cesium sodium platinum antimonide (CsNaPtSb₂) (space group Cmcm) | r2SCAN+rVV10 | distance to the next valence band 0.58 eV
radium cadmium niobium oxide (Ra₃CdNb₂O₉) (space group P-3m1) | DFT-r2SCAN | distance to the next valence band 0.00 eV
lithium zirconium chloride (Li₂ZrCl₆) (space group P-31c) | r2SCAN+rVV10 | distance to the next valence band 0.10 eV
Rb2Sb4S7 (space group P-1) | r2SCAN+rVV10 | distance to the next valence band 0.00 eV
WO3 (space group Pbcn) | DFT-r2SCAN | distance to the next valence band 0.00 eV
C2H3ClCu2N4S (space group C2/c) | r2SCAN+rVV10 | distance to the next valence band 0.00 eV
C₁₇H₃₈N₄O₃ (space group P1) | r2SCAN+rVV10 | distance to the next valence band 0.13 eV
sodium beryllium nitride (NaBeN) (space group Cmce) | DFT-r2SCAN | distance to the next valence band 0.16 eV